{"compound": "α-cristobalite SiO2(101) slab bearing 4.9 NH2 per square nanometer of surface", "system": "band of the Si-N stretch of NH2 bonded to Si (mixed with the motion of the slab's own bonds; 7 modes per cell) at the reacting site before the step N-H* + HfCl4 → N-HfCl3* + HCl, computational cell 1.6 nm² in area", "method": "HSE06-D3(BJ)", "remark": "one of several forms of this termination", "mean length of the stretching bonds [Å]": 1.705}